{"compound": "a shorted capacitor of polar (Pca21) Hf0.5Zr0.5O2 (111) between Ru(0001) electrodes", "system": "6 cation planes thick, ordered alloy, hcp Ru strained to fit the film, abrupt single-domain model, polarization counted from cubic fluorite, with 1/2 N added for each outermost cation at its top interface, at the top electrode", "method": "RPBE on r²SCAN+rVV10 geometries", "remark": "the same calculation in r2SCAN+rVV10 missed its lab check; includes any change in the interface's bonding", "change in electron Schottky barrier height on polarization reversal (P away from minus toward the electrode) [eV]": -0.05}
{"compound": "(0001)-oriented wurtzite AlN between shorted (001)-oriented iridium electrodes", "system": "monodomain ferroelectric 8 cation layers thick, fcc Ir constrained to its in-plane lattice, abrupt interfaces", "method": "r²SCAN+rVV10", "remark": "this method missed its lab check; includes any change in the interface's bonding", "change in electron Schottky barrier height on polarization reversal (P away from minus toward the electrode) [eV]": -0.55, "electron barrier for polarization away from the electrode minus that for polarization toward it, with the difference scaled to a thick film [eV]": -0.54, "eff. screening length [Å]": -0.018}